Calculated properties

formula	system	method	Bader charge of Fe [e]	Hirshfeld moment of Fe [μB]	net spin moment [μB]	shortest Fe-N distance [Å]
single Fe atom on free-standing graphene with an N-doped divacancy (4 rim C atoms replaced by N)	relaxed adsorption geometry	r2SCAN+rVV10	1.23	1.99	2	1.89